Calculations on an O vacancy defect near the polar-face SiO2/4H-SiC interface, model no. 3 (0.8 Å into a-SiO2 from interface 1 (a-SiO2 on Si-face (0001) 4H-SiC), 2 Si neighbors) with HSE06 (remark: one site in one model; shallow levels aren't counted) yield a stable charge state across the 4H-SiC band gap of 0.00 e.